Computed values

Within PET-OMat-S (machine-learned potential), tetragonal NdZnIn3 (I4mm) is found to have an energy of formation of -0.29 eV per atom. orthorhombic Co5Ti6 (Immm) was studied in DFT (r2SCAN), where its energy of formation equals -0.23 eV per atom. rhombohedral LiLuTe2 (R-3m) was studied in hybrid DFT (HSE06), where its energy of formation equals -1.46 eV per atom. Cs2PtAs2 (Cmcm) was studied in MACE-MPA-0 (machine-learned potential), where its energy of formation equals -0.52 eV per atom. hexagonal PuRhAl (P-62m) was studied in DFT (r2SCAN) (remark: not the ground state), where its energy of formation equals -0.82 eV per atom. trigonal CsHgGaF6 (P312) was studied in OFR2, where its energy of formation equals -2.29 eV per atom. Within DFT-PBEsol, monoclinic CdGeZn2O4 (P2/m) is found to have an energy of formation of -1.08 eV per atom. Mo3Rh4Ni (Cmm2) was studied in PET-OMat-S (machine-learned potential), where its energy of formation equals -0.06 eV per atom. Within MS-PBEl, Cd3Hg2SSe4 (R3m) is found to have an energy of formation of -0.42 eV per atom. tetragonal AuTlTe2 (I-42d) was studied in AM05 (remark: doubtful: it includes the strain energy of another functional's geometry), where its energy of formation equals 0.03 eV per atom. As measured, CsReO4 (Pnma) has a formation enthalpy of -1076 kJ/mol (298 K). α-CsReO4 (I41/amd) was studied in DFT (LDA) (remark: doubtful: it includes the strain energy of another functional's geometry), where its energy of formation equals -2.16 eV per atom. orthorhombic BaCu2O3 (Cmmm) was studied in DFT-PBEsol, where its energy of formation equals -1.33 eV per atom. Within revTPSS, hexagonal Ti4AuAsN2 (P-6m2) (remark: doubtful: it includes the strain energy of another functional's geometry) is found to have an energy of formation of -1.26 eV per atom. Within hybrid DFT (HSE06), Sr2AuBiO6 (C2/m) is found to have an energy of formation of -1.57 eV per atom. Within optB88-vdW, RuAuNi4Si6 (Pmm2) is found to have an energy of formation of -0.24 eV per atom. Within PET-OMat-S (machine-learned potential), CaSc2Pt3 (P4/mmm) is found to have an energy of formation of -1.13 eV per atom. TlSe-type InGaTe2 was studied in DFT (LDA) (remark: doubtful: it includes the strain energy of another functional's geometry), where its energy of formation equals -0.22 eV per atom. Within PET-OMat-S (machine-learned potential), AlB6N7 (R3) is found to have an energy of formation of -1.20 eV per atom. Within hybrid DFT (HSE06), trigonal La6Co2Pt (P-31m) is found to have an energy of formation of -0.21 eV per atom. tetragonal Pt4Cu2InGa (P4/mmm) was studied in BEEF-vdW, where its energy of formation equals -0.34 eV per atom. hexagonal NiSn8 (P-62m) was studied in AM05, where its energy of formation equals -0.06 eV per atom. monoclinic Nb3VCo2Si4 (C2) was studied in DFT-PBEsol, where its energy of formation equals -0.70 eV per atom. orthorhombic In6N3P2As (Pmm2) was studied in PBEsol+D3(BJ) (remark: doubtful: it includes the strain energy of another functional's geometry), where its energy of formation equals 0.16 eV per atom. Within MS0, tetragonal Ru3Mo3Ni2 (P4mm) is found to have an energy of formation of 0.08 eV per atom.